{"formula": "MoO2Br2* → MoOBr2* + O* on Mo(110) precovered with 10.7 H/nm²", "case": "A = 1.12 nm²", "xc": "optB88-vdW//rev-vdW-DF2", "remark": "the same calculation in rev-vdW-DF2 missed its lab check on clean surfaces' barriers; the layer rearranges into a higher form than its reference, and a lower one may exist", "transition-state energy referenced to the vapour-phase reactant [eV]": -3.89, "E_TS(covered) − E_TS(clean), both relative to the gas phase [eV]": 1.14}
{"formula": "HCOOH* → CHOH* + O* on Ru(0001) precovered with 5.9 CO/nm²", "case": "A = 1.02 nm²", "xc": "rev-vdW-DF2", "remark": "this method missed its lab check on clean surfaces' barriers; any barrier to entering the layer is left out", "transition-state energy referenced to the vapour-phase reactant [eV]": -0.09}